Calculated properties

compound & space group & functional & result \\
\hline
As3 Ga2 In1 & Pmm2, orthorhombic & HISS & computed band gap 1.17 eV \\
Ti2Ir2RhPt3 & Fmmm & GGA-PBEsol & volume 14.3 Å³/atom \\
VRh7 & Fm-3m & PET-MAD-S 1.6 (machine-learned potential) & longitudinal speed of sound in a polycrystal 6.275 km/s; transverse speed of sound in a polycrystal 3.620 km/s; elastic Debye temperature 501.9 K \\
Co2 Hf1 Sc1 & Fm-3m, cubic & r²SCAN & net moment 0.29 μB/atom \\